DFT results

formula, space group, functional, calculated energy gap [eV]
Pd5PbSb, "P4/mmm, no. 123", DFT (r2SCAN), 0.00